First-principles data

Calculations on Gd8H3K8N3O13 (space group R-3m) with HSE06 hybrid DFT yield a theoretical least direct gap of 3.86 eV and a theoretical band gap with spin-orbit coupling of 3.83 eV.